Calculated properties

Calculations on the reaction N2H4* → 2 NH2* on Mo(110) precovered with 1.7 (CH3)3CN per nm² (1.75 nm² cell) with r2SCAN+rVV10//rev-vdW-DF2 (remark: the same calculation in rev-vdW-DF2 missed its lab check on clean surfaces' barriers) yield a transition-state energy relative to the adsorbed reactant of 0.32 eV and an Ea of the reverse step, with the products adsorbed apart as the reference of 3.24 eV.
With harmonic transition-state theory on RPBE//rev-vdW-DF2, we obtain for the reaction Ni(dmap)* → Ni(CH3N(CH3)CHCH(CH3)O)* + H* on Ni/Si-terminated NiSi(111) (dmap: 1-dimethylamino-2-propoxide) a log10(k1/s⁻¹), forward step, T = 200 °C of -3.9, a log10(k1/s⁻¹), forward step, T = 300 °C of -1.0, a log10(k1/s⁻¹), forward step, T = 400 °C of 1.1 and a log10(k_rev/s⁻¹) at 300 °C, per site at unit coverages of 0.0.
With RPBE, we obtain for the Ta adatom on Si-terminated CuAl2-type Ta2Si(211) (ideal cut) (remark: the same calculation in r2SCAN missed its lab check on pure metals' adatoms; its lowest form is Ta on Si's site plus Si adatom; another, rearranged cut of this plane is lower; this ideal face wouldn't be stable in equilibrium) an energy barrier to migration parallel to [-111] of 1.37 eV, an Arrhenius activation energy for diffusion (formation + migration) in direction [-111], stoichiometric material at 300 °C of 2.31 eV, a migration barrier along [-111] relative to the lowest metastable state on the path of 0.58 eV, a saddle-point energy for hopping along [-111], referenced to the unreconstructed defect of 0.92 eV, a migration energy barrier transverse to [-111] of 2.32 eV and a total activation energy of diffusion (E_form + E_mig), direction perpendicular to [-111], stoichiometric crystal at 300 °C of 3.26 eV.
With LDA, we obtain for Ca-substituted Ruddlesden-Popper Sr3Ti2O7 (1 Ca on Sr sites per 2 f.u.) (stress-free, space group P1, the ideal Ruddlesden-Popper cell's axes a ≤ b, single domain at 0 K and fixed strain) (remark: the same calculation in r2SCAN+rVV10 missed its lab check; the cell is polar, so this may be a frozen ferroelectric's response) an a-axis relative permittivity between −1 and +1 MV/cm of 100, an induced dipole moment per unit volume along a at 1 MV/cm (stiffer bias polarity) of 8.34 μC cm⁻², a Wst (1 MV/cm, E ∥ a, stiffer sense) of 3.87 J/cm³, a ΔPa at E = 1 MV/cm (softer polarity) of 9.28 μC cm⁻² and a Wst (1 MV/cm, E ∥ a, softer sense) of 4.43 J/cm³.
With r2SCAN on r2SCAN+rVV10 geometries, we obtain for the reaction Si-Si + NH3 → Si-NH2 + H-Si of one molecule with one Si-Si bond in amorphous SiOₓ with x = 1.5 (modelled as Si44O66) (at one 2.42 Å bond picked for a low transition state, with the attacked Si bonded to 2 O and 2 Si, and the leaving Si to 2 O and 2 Si at angles of 101°, 105° and 125° to the bond) (remark: not checked against measurements; the glass is a bond-switching model; other bonds change too) a reactant complex energy with respect to the isolated molecule and the empty glass of -0.02 eV.
With PBEsol on HSE06 geometries, we obtain for a N dopant on an O site in cubic yttrium oxide (No. 206) (charge +3, spin 1, about C1 symmetry, nucleus: Y with 6 O at 2.13 to 2.63 Å, 3.39 Å from the atom with the most spin) (remark: this charge is never the stable one; the isotropic part lacks core polarization) an isotropic HFCC of ⁸⁹Y of -2.63 MHz and an anisotropic ⁸⁹Y hyperfine parameter b (A∥ = a + 2b) of -0.64 MHz.
Calculations on an F atom (bonded to 3 Ru of the surface; accepting an H bond from F) of reacted F2 (split into HF (with H from the slab, with no bond to the surface) and F (on Ru)) on Ru(0001)-(1×1)-H with H in all fcc hollows (areal coverage of 0.99 per square nanometer) with PBEsol ΔSCF on r2SCAN+rVV10 geometries (remark: not checked against measurements; other products may be lower) yield a shift in the fluorine 1s binding energy with respect to fluorine bonded to fluorine in gaseous F2, once the adsorbate-free surface's work function is added of -8.50 eV.
Calculations on the reaction of the silicon oxynitride model cluster SiF3-OSi(NH2)3 with aqueous OH⁻ to break the Si–O bond (associative pathway, 3 additional explicit waters, etchant concentration 1 mol/L) with PBE0-D3(BJ)/SMD//B3LYP-D4 (remark: this method missed its lab check) yield an effective activation Gibbs energy at 25 °C (maximum rise above the lowest preceding minimum, reactants included) of 62.8 kJ mol⁻¹ and a log10 of the per-bond transition state theory rate in s⁻¹ at 25 °C in 1 M etchant of 1.8.
With r2SCAN with semicore states, we obtain for an O atom (bonded to 3 In and 1 Ga at 1.88 to 2.38 Å) in a-In–Ga–Zn–O with cation ratio In:Ga:Zn = 3:1:1 (pristine, quenched model 4) (remark: such values missed their lab check; a learned potential made the glass) a ¹⁷O NMR quadrupolar coupling parameter C_Q of -3.35 MHz.
With ωB97X-D3(BJ), we obtain for a ligand-transfer intermediate in the gas-phase reaction MoO2I2 + AlCl3 → MoO2ClI + AlCl2I (spin singlet, original and newly formed bonds coexisting) an entropy change from the isolated reactants at 298 K and 1 bar of -161.7 J/(mol K) and a net Hirshfeld charge on the first reactant moiety of 0.17 e.
With LAK on r2SCAN geometries, we obtain for an O atom (bonded to 4 In; 3.02 Å from the defect) at an O vacancy holding two H (charge +2; as one H on metal and a hydroxyl; the missing O was bonded to 2 In, 1 Ga and 1 Zn; nearest metals Ga at 1.7 Å, Zn at 2.0 Å, In at 2.6 Å, In at 2.9 Å and Ga at 3.1 Å) in amorphous InGaZnO4 of low density (5.53 g/cm³) (remark: such values missed their lab check; a learned potential made the glass) a ¹⁷O NMR quadrupolar coupling parameter C_Q of 2.75 MHz.
Calculations on P63mc 4H-SiC with 2.08% Al occupancy of the Si sublattice (1.0×10²¹ cm⁻³) (periodic neutral impurity centers of 3m symmetry, hexagonal site with a first shell of 4 C, pristine r2SCAN lattice vectors, non-SOC calculation) with TASK on r2SCAN geometries (remark: not checked against measurements; another form is close in energy, and other methods may prefer it) yield a Fermi level position below the valence band maximum of 0.151 eV and an energy difference between the conduction band edge and the Fermi level (Ec − EF) of 3.101 eV.
Calculations on gaseous AcOEt⁺ (doublet, cation of: ethyl acetate) with ωB97X-D3(BJ) yield a lowest sum of Hirshfeld atomic charges over one CH3 group of 0.13 e, a maximum Hirshfeld group charge q_max(CH3) of 0.28 e, a net Hirshfeld charge on the CH2 fragment of 0.24 e, an algebraically smallest Hirshfeld charge of an individual oxygen atom of -0.03 e, a most positive Hirshfeld charge on a single O atom of 0.08 e and a q_Hirshfeld of the C atom not bonded to H of 0.30 e.
With harmonic transition-state theory on RPBE//rev-vdW-DF2, we obtain for AlClI3* → AlClI2* + I* on Al/Co-terminated CoAl(110) (remark: an adsorbate has partly split; the saddle is mainly another motion than the bond's breaking) a log10(k_rev/s⁻¹) at 300 °C, per site at unit coverages of -2.3.
Calculations on gaseous CF2 (name: difluorocarbene) with PBE0-D3(BJ)//ωB97X-D3(BJ) (remark: this method's mean absolute error is over its lab check's limit) yield an EA_adiab of 0.32 eV.
With PBE0-D3(BJ), we obtain for gaseous YCl2(hmds) (hmds: bis(trimethylsilyl)amido) a total dipole moment of 4.13 D, a highest occupied molecular orbital (HOMO) energy of -7.30 eV, a calculated E_gap (HOMO-LUMO) of 6.62 eV, a ZPE of 603.9 kJ mol⁻¹, a standard molar entropy at 298 K of 619 J/(mol K) and a harmonic ν̃ of the most intense IR band of 1135 cm-1.
Calculations on ZrHCl2⁻ formation by electron attachment to gas-phase ZrHCl3 with loss of a neutral chlorine atom with B2GP-PLYP-D3(BJ)//ωB97X-D3(BJ) (remark: not checked against measurements; a ground state's spin is unsure) yield a thermodynamic threshold (T = 0 K) of 3.90 eV.
Calculations on the aqueous cleavage of the Ge-S bond of Ge(OH)3-SGeH3 (a cluster model of sulfur-passivated germanium) by F⁻ (3 further explicit waters, etchant at 1 mol/L, associative path) with LC-ωPBE-D3(BJ)/SMD//B3LYP-D4 (remark: this method missed its lab check; the change with temperature is unreliable) yield a log10 of the per-bond transition state theory rate in s⁻¹ at 80 °C in 1 M etchant of 2.6.
With transition-state theory on r2SCAN+rVV10, we obtain for the reaction HfCp(NMe2)3 → Hf(C5H5)(NMe2)2* + NMe2* (HfCp(NMe2)3 = (cyclopentadienyl)tris(dimethylamido)hafnium) on a-TiO2 with an OH site density of 4.1 sites/nm² (A = 1.46 nm², P = 10 Pa) (remark: this method missed its lab check on sticking probabilities; a higher saddle may lie on the way; one patch of a glass that a learned potential made; the adsorbed molecule has a nearly broken bond; the product can fall back, so it assumes a further step that takes 1 s; with estimated vibrations) a log₁₀ of the net reaction rate per surface site (s⁻¹) at 150 °C, side reactions ignored of 1.1, a log₁₀ of the net reaction rate per surface site (s⁻¹) at 250 °C, side reactions ignored of -0.7, a log₁₀ of the net reaction rate per surface site (s⁻¹) at 350 °C, side reactions ignored of -3.5 and a log₁₀ of the net reaction rate per surface site (s⁻¹) at 450 °C, side reactions ignored of -5.5.
Calculations on an In atom (bonded to 6 O; 2.62 Å from the defect) at interstitial H (charge -1; as H on metal; nearest metals In at 1.8 Å, In at 2.6 Å, In at 2.7 Å, In at 3.0 Å and In at 3.1 Å) in amorphous oxide of In and Zn in the atomic ratio 5:1 with r²SCAN (remark: such values missed their lab check, which had only other elements; a learned potential made the glass; usually not the lowest form at this charge) yield a ¹¹⁵In quadrupolar coupling constant C_Q of -312 MHz and an electric-field-gradient (EFG) asymmetry η of 0.74.
Calculations on H interstitial close to the Si(001)/Si4O5N2 interface (8.2 Å from interface 2 into the Si, q = +1: bonded to 2 Si, q = -1: bonded to 1 Si) with HSE06 (remark: one site in one model; this method missed its lab check) yield a U_eff = E(q+1) + E(q−1) − 2E(q) at q = 0 of -0.15 eV.
With scalar-relativistic CCSD(T), we obtain for an isolated pair of neutral Ni and Zr atoms (lowest electronic state found, relative to the separate atoms) (remark: not checked against measurements) an energy relative to the separated atoms at R = 1.6 Å of 2.060 eV and an energy relative to the separated atoms at R = 1.8 Å of -1.377 eV.
Calculations on a surface Zr atom (bonded to 6 O, and to F of the adsorbate; 1.6 Å below the adsorbate-free surface's top heavy atom) beside reacted CF3COOH (split into C2F3O2 (on Zr) and H (on O)) on hydroxylated m-ZrO2(-111) slab with 4.5 bridge-bonded OH per nm² of surface (areal coverage of 0.75 per square nanometer) with r2SCAN ΔSCF on r2SCAN+rVV10 geometries (remark: its lab check passed, but had no case like this; other products may be lower; less sure for a transition metal in a compound) yield a Zr 3d5/2 binding energy shift relative to the substrate peak of -0.25 eV, an initial-state term of ΔEB(Zr 3d5/2) relative to the substrate line of -0.37 eV and a final-state contribution to the Zr 3d5/2 core-level shift relative to the substrate peak of 0.12 eV.
With r2SCAN+rVV10, we obtain for wurtzite AlN with Mg on 37.5% of the cation sites and Mo on 12.5% of the cation sites (stress-free, one quasi-random Al24Mg18Mo6N48 cell) (remark: an electronic state is unsure) an ECN of N of 3.6 and an average bond distance of N to its bonded neighbors of 1.929 Å.